Computed values

Task: estimate the revTPSS result for a sheet of SnGeSe<sub>2</sub> (remark: doubtful).
Answer: CBM depth below vacuum 3.6 eV

Task: estimate the SCAN result for W2Mo2S3Se5 (Pm) (+2.4% biaxial strain in the (001) plane).
Answer: theoretical bandgap 0.7 eV

Task: estimate the TPSS result for trigonal Ru<sub>4</sub>Ir<sub>3</sub> intermetallic (P3m1).
Answer: average DOS within approximately ±0.4 eV of the Fermi level 0.876 states/eV per atom

Q: What does DFT-PBEsol give for wurtzite InN (P63mc) (+1.5% biaxial strain in the (0001) plane, other dimensions held)?
A: The lowest optical-branch frequency at the BZ center (negative for an imaginary mode) is 86.54 cm⁻¹.

Q: What does DFT-PBE give for orthorhombic Ti<sub>3</sub>Mo<sub>3</sub>Al<sub>4</sub> intermetallic (Amm2)?
A: The volume per atom is 16 Å3/atom.

Task: estimate the DFT-PBE result for cubic Ca<sub>2</sub>SbPO<sub>6</sub> (Fm-3m).
Answer: volume per atom 12 Å3/atom

Q: What does PBE+D3 give for 8H-ZnS (P63mc)?
A: The hole effective mass (harmonic mean over directions) is 0.405 mₑ.
In experiments on ZnS (phase not stated), the hole mass is 0.57 m_e (average weighted mass).

Q: What does DFT-r2SCAN give for half-Heusler ScNiSb (F-43m)?
A: The volume per atom is 19 Å3/atom.

Task: estimate the PET-OMAD-S (machine-learned potential) result for trigonal Si<sub>2</sub>GeSn (P3m1) (under uniaxial strain of -0.75% in the [1-100] direction) (remark: without LO-TO splitting).
Answer: maximum zone-center phonon frequency (no LO-TO splitting) 439 cm⁻¹

Task: estimate the DFT-PBE result for a sheet of In3Al2GaSe6 (+2.25% uniaxial strain along a shortest lattice vector) (remark: doubtful).
Answer: ionization potential (IP) 6.1 eV

Task: estimate the PBE+D3(BJ) result for In2SeS (P-6m2).
Answer: lowest optical-branch frequency at the BZ center (negative for an imaginary mode) 20.77 cm⁻¹

Task: estimate the AM05 result for Pt2TlS3 (P-3m1) (+1.5% biaxial strain in the (0001) plane).
Answer: volume per atom 22 Å3/atom

Q: What does DFT-PBEsol give for monoclinic AgIn intermetallic (C2/m) (ε<sub>biax</sub> = -3.6% in the (001) plane, all other strains zero)?
A: The average DOS within approximately ±0.2 eV of the Fermi level is 0.292 states/eV per atom, the average v<sub>F</sub> is 12.44 10⁵ m/s, the strain-induced change in total energy is 29.81 meV per atom and the mean in-plane stress (negative in compression) is -7.219 GPa.

Task: estimate the DFT (LDA) result for SrNiSnH (P4/nmm) (-1.2% biaxial strain in the (100) plane).
Answer: volume per atom 18 Å3/atom

Task: estimate the DFT-PBE result for tetragonal SrCaAsBr (P4/mmm).
Answer: lowest optical-branch frequency at the BZ center (negative for an imaginary mode) 54.50 cm⁻¹

Q: What does rigid-ion Morse (force field) give for trigonal barium zirconium tin oxide (Ba<sub>3</sub>ZrSn<sub>2</sub>O<sub>9</sub>) (P-3m1)?
A: The Voigt–Reuss–Hill shear modulus is 94.83 GPa, the E<sub>VRH</sub> is 237.9 GPa, the stiffness matrix element C11 is 286.3 GPa, the stiffness matrix element C12 is 97.68 GPa, the stiffness matrix element C13 is 99.81 GPa and the stiffness matrix element C33 is 284.6 GPa.

Task: estimate the SCAN result for rhombohedral Zr<sub>6</sub>CN<sub>3</sub> (R3).
Answer: average DOS within approximately ±0.2 eV of the Fermi level 0.596 states/eV per atom

Task: estimate the MACE-MPA-0 (machine-learned potential) result for monoclinic yttrium aluminum nitride (YAl<sub>4</sub>N<sub>5</sub>) (C2/m).
Answer: volume per atom 10 Å3/atom

Q: What does DFT-PBE give for L10 FePt (P4/mmm) (biaxially strained by -1.6% in the (001) plane)?
A: The strain component in the direction normal to (001) is 1.505 %.

Q: What does MEAM (force field) give for Nb (Im-3m) (+1% biaxial strain in the (001) plane)?
A: The strain-induced change in total energy is 2.511 meV per atom and the mean in-plane stress (negative in compression) is 2.221 GPa.

Task: estimate the DFT-PBEsol result for tetragonal Ta<sub>2</sub>TiC<sub>2</sub>Si (I4mm).
Answer: volume per atom 13 Å3/atom

Task: estimate the rigid-ion Morse (force field) result for tetragonal barium strontium titanium oxide (BaSr<sub>2</sub>Ti<sub>3</sub>O<sub>9</sub>) (P4/mmm) (under uniaxial strain of +1.5% in the [110] direction).
Answer: volume per atom 12 Å3/atom

Task: estimate the DFT-r2SCAN result for tetragonal AgCuIn<sub>4</sub> intermetallic (I422) (under uniaxial strain of +3% in the [001] direction).
Answer: average lateral strain -1.148 %

Q: What does HSEsol give for orthorhombic Sc<sub>2</sub>TiGeO<sub>7</sub> (Cmc2<sub>1</sub>)?
A: The theoretical bandgap is 4.7 eV.